the gas-phase dissociative ionization e⁻ + FeCl(CO)4 → FeCl(CO)3⁺ + CO + 2 e⁻ was studied in r2SCAN-D4//ωB97X-D3(BJ) (remark: not checked against measurements), where its thermochemical threshold at 0 K equals 9.83 eV.
Within r2SCAN-D4//ωB97X-D3(BJ), the process e⁻ + Ir(PF3)3 → Ir(PF3)2 + PF3⁻ (dissociative attachment, gas phase) (remark: not checked against measurements) is found to have a thermochemical threshold at 0 K of 2.24 eV.
Within CCSD(T)//ωB97X-D3(BJ), the Br⁻ + Si(O)H⁺ (rearranged) ion-pair channel of gas-phase Si(O)HBr under electron impact (remark: not checked against measurements) is found to have a thermochemical threshold at 0 K of 6.73 eV.
the gas-phase dissociative ionization e⁻ + Pd(allyl)F → PdF + allyl⁺ + 2 e⁻ was studied in r2SCAN-D4//ωB97X-D3(BJ) (remark: not checked against measurements), where its thermochemical threshold at 0 K equals 11.31 eV.
Within B2GP-PLYP-D3(BJ)//ωB97X-D3(BJ), the gas-phase dissociative ionization e⁻ + IrH(CO)3 → IrH(CO)2 + CO⁺ + 2 e⁻ (remark: not checked against measurements) is found to have a thermochemical threshold at 0 K of 16.08 eV.
the gas-phase dissociative ionization e⁻ + ZnMe(tBu) → Zn(tBu)⁺ + CH3 + 2 e⁻ was studied in r2SCAN-D4//ωB97X-D3(BJ) (remark: not checked against measurements), where its thermochemical threshold at 0 K equals 9.35 eV.
Within r2SCAN-D4//ωB97X-D3(BJ), the gas-phase dissociative electron attachment e⁻ + Et2O → CH3CH2OCH2CH2⁻ (as loosely held pieces) + H (parent molecule: diethyl ether) (remark: not checked against measurements) is found to have a thermochemical threshold at 0 K of 3.11 eV.
Within PBE0-D3(BJ)//ωB97X-D3(BJ), the H-loss channel forming AlH(SiH3)⁻ in DEA to gaseous AlH2(SiH3) (remark: not checked against measurements) is found to have a thermochemical threshold at 0 K of 1.87 eV.
the gas-phase dissociative electron attachment e⁻ + ZrCp(OH) → ZrCp⁻ + OH was studied in PBE0-D3(BJ)//ωB97X-D3(BJ) (remark: not checked against measurements), where its thermochemical threshold at 0 K equals 4.83 eV.
dissociative ionization of gaseous SnClI2 into SnClI + I⁺ + 2 e⁻ by electron impact was studied in CCSD(T)//ωB97X-D3(BJ) (remark: not checked against measurements), where its thermochemical threshold at 0 K equals 11.09 eV.
the gas-phase electron-impact dissociative ionization e + ReO3F → ReO3⁺ + F + 2e was studied in ωB97M-V//ωB97X-D3(BJ) (remark: not checked against measurements), where its thermochemical threshold at 0 K equals 16.10 eV.
Within r2SCAN-D4//ωB97X-D3(BJ), the gas-phase dissociative ionization e⁻ + Al(acac) → Al + acac⁺ (rearranged) + 2 e⁻ (acac: acetylacetonato) (remark: not checked against measurements) is found to have a thermochemical threshold at 0 K of 13.49 eV.
Within CCSD(T)//ωB97X-D3(BJ), dissociative electron attachment to gas-phase CH2I2 yielding I⁻ and CH2I (remark: not checked against measurements) is found to have a thermochemical threshold at 0 K of -0.83 eV.
the gas-phase dissociative ionization e⁻ + ZnCl2(SMe2) → ZnCl(SMe2) + Cl⁺ + 2 e⁻ was studied in PBE0-D3(BJ)//ωB97X-D3(BJ) (remark: not checked against measurements), where its thermochemical threshold at 0 K equals 17.50 eV.
the gas-phase dissociative ionization e⁻ + Mo(allyl)(CO) → Mo(CO) + allyl⁺ + 2 e⁻ was studied in B2GP-PLYP-D3(BJ)//ωB97X-D3(BJ) (remark: not checked against measurements; a ground state's spin is unsure; spin-contaminated), where its thermochemical threshold at 0 K equals 11.33 eV.
the O-loss channel forming CH2F⁻ in DEA to gaseous CH2FO (parent molecule: fluoromethoxy radical) was studied in r2SCAN-D4//ωB97X-D3(BJ) (remark: not checked against measurements), where its thermochemical threshold at 0 K equals 4.47 eV.
Within B2GP-PLYP-D3(BJ)//ωB97X-D3(BJ), dissociative electron attachment to gas-phase GeBr2I2 yielding Br⁻ and GeBrI2 (remark: not checked against measurements) is found to have a thermochemical threshold at 0 K of -0.26 eV.
Within ωB97M-V//ωB97X-D3(BJ), the ionizing electron–GaF3(CO) collision producing GaF3 + CO⁺ + 2e in the gas phase (remark: not checked against measurements) is found to have a thermochemical threshold at 0 K of 14.69 eV.
the gas-phase dissociative electron attachment e⁻ + Co(acac)2 → Co(acac)⁻ + acac (acac: acetylacetonato) was studied in PBE0-D3(BJ)//ωB97X-D3(BJ) (remark: not checked against measurements), where its thermochemical threshold at 0 K equals 4.14 eV.
Within ωB97M-V//ωB97X-D3(BJ), the gas-phase dissociative ionization e⁻ + GeH3(NEtMe) → GeH2(NEtMe) + H⁺ + 2 e⁻ (remark: not checked against measurements) is found to have a thermochemical threshold at 0 K of 16.78 eV.
gas-phase dissociative attachment (e + Ga(OH)3 → OH + Ga(OH)2⁻) was studied in CCSD(T)//ωB97X-D3(BJ) (remark: not checked against measurements), where its thermochemical threshold at 0 K equals 2.35 eV.
the formation of the ScI⁺/I⁻ ion pair in electron collisions with free ScI2 molecules was studied in r2SCAN-D4//ωB97X-D3(BJ) (remark: not checked against measurements; an electronic state is unsure), where its thermochemical threshold at 0 K equals 6.97 eV.
the formation of the IrCl3⁺/H⁻ ion pair in electron collisions with free IrHCl3 molecules was studied in r2SCAN-D4//ωB97X-D3(BJ) (remark: not checked against measurements; a ground state's spin is unsure), where its thermochemical threshold at 0 K equals 11.18 eV.
the gas-phase dissociative ionization e⁻ + HfBr(NMe2)3 → Hf(NMe2)3⁺ + Br + 2 e⁻ was studied in r2SCAN-D4//ωB97X-D3(BJ) (remark: not checked against measurements), where its thermochemical threshold at 0 K equals 10.27 eV.
the gas-phase dissociative ionization e⁻ + ZrCpH2 → ZrCpH + H⁺ + 2 e⁻ was studied in B2GP-PLYP-D3(BJ)//ωB97X-D3(BJ) (remark: not checked against measurements), where its thermochemical threshold at 0 K equals 16.48 eV.
the gas-phase dissociative ionization e⁻ + AcOH → CH2C(O)OH + H⁺ + 2 e⁻ (parent molecule: acetic acid) was studied in B2GP-PLYP-D3(BJ)//ωB97X-D3(BJ) (remark: this method's mean absolute error is over its lab check's limit), where its thermochemical threshold at 0 K equals 17.69 eV.
Within PBE0-D3(BJ)//ωB97X-D3(BJ), gas-phase dissociative attachment (e + InH2(PH3) → PH3 + InH2⁻) (remark: not checked against measurements) is found to have a thermochemical threshold at 0 K of -0.93 eV.
Within PBE0-D3(BJ)//ωB97X-D3(BJ), O2CH⁻ formation from gaseous Ni(O2CH)2 by electron-induced ion-pair dissociation, leaving Ni(O2CH)⁺ (remark: not checked against measurements; a ground state's spin is unsure) is found to have a thermochemical threshold at 0 K of 8.98 eV.
the gas-phase dissociative electron attachment e⁻ + AlCl3(NCMe) → AlCl2(NCMe)⁻ (as loosely held pieces) + Cl (NCMe: acetonitrile) was studied in B2GP-PLYP-D3(BJ)//ωB97X-D3(BJ) (remark: not checked against measurements), where its thermochemical threshold at 0 K equals 3.41 eV.
Within r2SCAN-D4//ωB97X-D3(BJ), the gas-phase ion-pair formation e⁻ + Sn(O)Me2 → Sn(O)Me⁺ (rearranged) + CH3⁻ + e⁻ (remark: not checked against measurements) is found to have a thermochemical threshold at 0 K of 7.73 eV.
Within PBE0-D3(BJ)//ωB97X-D3(BJ), the gas-phase dissociative electron attachment e⁻ + Cu(acac)(PF3) → Cu(acac)⁻ + PF3 (acac: acetylacetonato) (remark: not checked against measurements) is found to have a thermochemical threshold at 0 K of 1.07 eV.
Within r2SCAN-D4//ωB97X-D3(BJ), the gas-phase dissociative electron attachment e⁻ + Al(tBu)2 → Al(tBu) + tBu⁻ (remark: not checked against measurements) is found to have a thermochemical threshold at 0 K of 1.61 eV.